First-principles data

Crystal & System & Theory & Remark & ¹⁷O C_Q [MHz] \\
\hline
InGaZnO$_{4}$ in the amorphous state & O atom (bonded to 1 Ga and 3 Zn; 2.94 Å from the defect) at an O vacancy holding two H (charge 0; as two H on metals; the missing O was bonded to 2 In, 1 Ga and 1 Zn; nearest metals In at 2.1 Å, Zn at 2.2 Å, Ga at 2.3 Å, In at 2.6 Å and Zn at 3.0 Å) & HSE06 on r2SCAN geometries & such values missed their lab check; a learned potential made the glass & 4.71 \\